{"compound": "Ba2Ag2SeTeF2", "space_group": "P4mm", "system": "-1.5% biaxial strain in the (100) plane", "method": "DD-RSH-CAM", "calculated bandgap [eV]": 2.8}
{"compound": "Ta4Au", "space_group": "I4/m", "system": "+2% biaxial strain in the (110) plane, other dimensions held", "method": "HSE06", "calculated bandgap [eV]": 0.0}